Simulation summary

Calculations on ZnC$_{4}$H$_{4}$S$_{4}$ [C2, #5] with r²SCAN+D3(BJ)-ATM yield a mean electronic relative permittivity of 3.527 and a long-wavelength refractive index (mean over directions) of 1.878.
Calculations on ZnCdSn$_{3}$O$_{8}$ [Cm, #8] ([010] axis strained by +1.5%, remaining dimensions unchanged) with PBEsol+D3(BJ) yield an energy relative to the unstrained cell of 2.446 meV/atom and a uniaxial stress, positive in tension of 3.978 GPa.
With PBEsol, we obtain for ordered Ba$_{0.5}$Sr$_{0.5}$GeO$_{3}$ [Fm$\bar{3}$m, #225] a volume of 11.5 Å³ per atom.
Calculations on Cs$_{3}$Au$_{2}$Cl$_{2}$Br$_{3}$ [I4/mmm, #139] with r2SCAN yield a computed band gap of 1.60 eV.
With PBEsol, we obtain for BaCa$_{2}$Si$_{6}$ [R$\bar{3}$, #148] a bulk modulus of 62 GPa.
With HSEsol, we obtain for GdIr$_{2}$Si$_{2}$ [I4/mmm, #139] (-2% (001) biaxial strain) a volume of 15.7 Å³ per atom.
With PBEsol+DMFT, we obtain for MnFeIr2 [I-4m2] a largest lasting moment of a d shell in the paramagnet of 2.713 μB and a largest instantaneous moment of a d shell of 3.148 μB.
With r2SCAN, we obtain for Ba$_{2}$PdCuP$_{2}$ [P$\bar{6}$m2, #187] a formation energy of -0.99 eV per atom.
Calculations on AgAlGeSe$_{4}$ [I$\bar{4}$, #82] with PBEsol yield a lowest optical phonon at the zone centre (negative if imaginary) of 50.79 cm⁻¹, a mean electronic relative permittivity of 8.835, a mean lattice thermal conductivity at 300 K of 2.452 W/(m K), a lattice thermal conductivity across the c axis at 300 K of 2.351 W/(m K), a lattice thermal conductivity along the c axis at 300 K of 2.653 W/(m K) and a mean lattice thermal conductivity at 300 K with a single isotope of each element of 2.478 W/(m K).
With LDA, we obtain for Mg$_{2}$AuNi [P4/mmm, #123] a volume of 15.0 Å³ per atom.
Calculations on MgAl2O4 [Imma] with r²SCAN+D3(BJ)-ATM yield a computed smallest direct gap of 5.715 eV.
With BEEF-vdW, we obtain for ordered In$_{0.75}$Ga$_{0.25}$As [P$\bar{4}$m2, #115] (+0.75% (110) biaxial strain) (remark: without LO-TO splitting) a highest zone-center phonon of 227 cm⁻¹.